When an aluminum atom occupying a cerium lattice site in cubic CeO2 is calculated with DD-RSH-CAM, the distance from the Al atom to its nearest neighbour, O (charge +3) is 1.83 Å, the displacement of the Al atom from the lattice site (charge +3) is 0.95 Å, the distance from the Al atom to its nearest neighbour, O (charge +2) is 1.84 Å, the displacement of the Al atom from the lattice site (charge +2) is 0.93 Å, the distance from the Al atom to its nearest neighbour, O (charge +1) is 1.88 Å and the displacement of the Al atom from the lattice site (charge +1) is 0.78 Å.

We ran DFT (r2SCAN) on an aluminum atom occupying a silicon lattice site in sinoite (Si2ON2) and found that its distance from the Al atom to its nearest neighbour, O (charge 0) is 1.69 Å and its displacement of the Al atom from the lattice site (charge 0) is 0.14 Å.